Simulation summary

r²SCAN predicts that a neutral Na vacancy in NaZnSO4F (C2/c) (32-atom cell) has a M_tot per cell of 1 Bohr magnetons and a highest spin moment of any atom of 0.058 Bohr magnetons.

mBJ gives a substitutional Cu impurity at the Ni site (Cu_Ni) in rhombohedral nickel stannate (R3c) (1 out of 8) a M_tot per cell of 1 Bohr magnetons and a highest spin moment of any atom of 1.775 Bohr magnetons.